Simulation summary

crystal  case  theory  remark  est. post-escape outward K.E. of Cu (recoil energy 6.768 eV) [eV]
initially bare Cu(111), then modified (added F: 9.1 per nm²)  recoil ejection of Cu from the surface, kick along the outward normal to the Cu atom, which has 9 Cu-Cu and 2 Cu-F bonds to the surface and lies 1.33 Å below the highest atom, 0.66 nm² cell at 0 K  r²SCAN molecular dynamics  not checked against measurements  1.28